Computed values

* amorphous In-Ga oxide (In:Ga = 1:1), Ga atom (bonded to 4 O at 1.81 to 1.91 Å), defect-free, quenched sample 2: r²SCAN with semicore states (remark: such values missed their lab check; a learned potential made the glass) quadrupole coupling C_Q of ⁷¹Ga -21.6 MHz